First-principles data

compound & symmetry & functional & remark & alloy formation enthalpy from the Pm-3m parent compounds Cu3As and Au3As [meV atom⁻¹] \\
\hline
Au5CuAs2 & I4/mmm & HSE06 & doubtful: it includes the strain energy of another functional's geometry & -4.260 \\
Au3Cu3As2 & Fmmm & r2SCAN+D3(BJ) & doubtful: the cell and its end members may not have kept one structure & -4.853 \\